Mg$_2$InBi in P4/mmm, No. 123 was studied in LDA (VWN), where its electronic DOS in a window of about ±0.4 eV centered on the Fermi energy equals 0.378 states/eV per atom.
Within r²SCAN, LaCu2ZnHg in F222 is found to have an electronic DOS in a window of about ±0.4 eV centered on the Fermi energy of 0.583 states/eV per atom and a highest zone-center phonon frequency of the computed cell of 211.1 1/cm.
Within r²SCAN, Hf8Rh2AgAu in I4/mmm (-3% biaxial strain in the (110) plane) is found to have an electronic DOS in a window of about ±0.4 eV centered on the Fermi energy of 0.556 states/eV per atom, a ΔE vs. the undeformed cell of 24.59 meV per atom and an avg. in-plane stress (+ = tension) of -6.768 GPa.
HgGeTe in P3m1, No. 156 was studied in DFT-LDA, where its electronic DOS in a window of about ±0.4 eV centered on the Fermi energy equals 0.211 states/eV per atom.
Within GGA-PBEsol, Mg2TiPb in C2/m is found to have an electronic DOS in a window of about ±0.4 eV centered on the Fermi energy of 0.722 states/eV per atom.
Within GGA-PBEsol, La$_3$ZnCd in Cmcm, No. 63 is found to have an electronic DOS in a window of about ±0.4 eV centered on the Fermi energy of 1.038 states/eV per atom, a G$_H$ of 19.57 GPa, a polycrystalline Young's modulus (Hill) of 49.42 GPa, a highest zone-center phonon frequency of the computed cell of 130.2 1/cm, an energy of mixing ΔE$_{mix}$ (reference states: La$_3$Zn$_2$ and La$_3$Cd$_2$, both in space group I4/mmm) of 16.76 meV per atom and a Poisson's ratio from the Hill-averaged bulk and shear moduli of 0.263.
TiIn in Pmma, No. 51 was studied in GGA-PBEsol, where its electronic DOS in a window of about ±0.4 eV centered on the Fermi energy equals 1.097 states/eV per atom, its ħω_p (directional average) equals 3.416 eV and its mean ρ$_0$ × λ over crystal directions equals 12.98 10⁻¹⁶ Ω m².
SnPbGe$_3$Si$_3$ in Pm, No. 6 was studied in N12, where its electronic DOS in a window of about ±0.4 eV centered on the Fermi energy equals 0.096 states/eV per atom.
Within r²SCAN, LuIn$_2$S$_4$ in Imma, No. 74 is found to have an electronic DOS in a window of about ±0.4 eV centered on the Fermi energy of 0.332 states/eV per atom and a highest zone-center phonon frequency of the computed cell of 299.1 1/cm.
LiMgAu$_2$ in Cmmm, No. 65 was studied in HSE03, where its electronic DOS in a window of about ±0.4 eV centered on the Fermi energy equals 0.251 states/eV per atom.
Within rev-vdW-DF2, ZrSc$_5$Ru$_2$Pt$_4$ in I4/mmm, No. 139 is found to have an electronic DOS in a window of about ±0.4 eV centered on the Fermi energy of 0.582 states/eV per atom.
Ta$_2$MoAlN$_2$ in P4/nmm, No. 129 was studied in r²SCAN, where its electronic DOS in a window of about ±0.4 eV centered on the Fermi energy equals 0.290 states/eV per atom.